| Formula | Symmetry | Case | Functional | Remark | Result |
|---|---|---|---|---|---|
| KAuCl2 | C2/m | (100) face, 8.1 Å film | WC | - | electron affinity 2.63 eV |
| Hf2PSe2 | R-3m | ultrathin sheet, 2 layers | HSE06+D3(BJ) | doubtful | work function 5.19 eV |
| In3Ga3P5As | Pm | - | LDA | - | calculated widest gap near the Fermi level 0.261 eV; calculated gap between filled and empty levels 0.261 eV |
| YRh2B2C | I4/mmm | (100) face, 7.5 Å film | r²SCAN+SOC | - | surface energy 2.02 J/m² |
| Au12CuIn3 | P4/mmm | neutral Au vacancy (site 2 of 5), 32-atom cell | PBEsol | - | density of states within about 0.4 eV of the Fermi level 0.330 states/eV per atom |
| Ru3Co2Ni2 | Cm | (010) face, 3.9 Å film | BEEF-vdW | - | magnetic moment 0.49 μB per atom |
| TiCoSi | P-62m | Hf substituting for Ti, 1 in 9 | PET-OMAD-S (machine-learned potential) | - | substitution energy 0.08 eV |
| Sc2Co3Al | R-3m | - | PBEsol | - | volume 13.7 Å³ per atom |